DFT results

cubic TiN in Fm-3m, no. 225, (100) cleavage through a layer of substitutional V on Ti sites, areal density of V 2.79 per nm² (1 every 4 planar primitive cells), neutral cell, cut across a 2.12 Å interlayer gap, mixed Ti/N termination on each face by RPBE on rescaled r2SCAN geometries (remark: not checked against measurements) => change in the rigid work of separation per V atom (from the pure crystal's) 0.11 eV, peak traction (in rigid separation, estimated at r2SCAN's peak opening) 27.6 GPa, relative change in the peak traction (from the pure crystal's, estimated at r2SCAN's peak opening) 2.5 %